DFT results

formula & symmetry & method & computed largest eigenvalue gap in the neighborhood of the Fermi level [eV] & computed energy separation between the highest filled and lowest empty states [eV] \\
\hline
InGaAl2N4 & Pm & HSE06@PBE & 3.075 & 3.075 \\